Computed values

With r2SCAN, we obtain for AlBa4Si3 (Pmm2) (remark: metallic, and in good metals electrons carry most of the heat) a B/G of 1.57, a compressional wave velocity of 3.74 km/s, a transverse acoustic velocity of 2.19 km/s, a Debye-averaged speed of sound of 2.43 km/s, a Θ_D of 225 K and a κ_ph,min of 0.44 W/(m K).
With r2SCAN, we obtain for BiSc2 (P4/nmm) (remark: metallic, and in good metals electrons carry most of the heat) a B/G of 1.68, a compressional wave velocity of 4.26 km/s, a transverse acoustic velocity of 2.45 km/s, a Debye-averaged speed of sound of 2.72 km/s, a Θ_D of 279 K and a κ_ph,min of 0.60 W/(m K).